Calculated properties

Crystal & Symmetry & Case & Functional & Remark & Isotropic ⁶⁹Ga hyperfine coupling a [MHz] & Axial ⁶⁹Ga hyperfine coupling b (A∥ = a + 2b) [MHz] \\
\hline
wurtzite GaN & P63mc & interstitial Ir, charge 0, spin 1/2, about Cs symmetry, nucleus: Ga with 4 N at 1.95 to 1.99 Å and 1 Ir at 2.58 Å, 2.58 Å from the atom with the most spin, mean of 2 alike & HSE06 & the isotropic part lacks core polarization & -12.0 & 0.61 \\